crystal	space group	method	theoretical bandgap energy [eV]
HfZr4S3Se7	P3m1	HSE06+D3(BJ)	0.82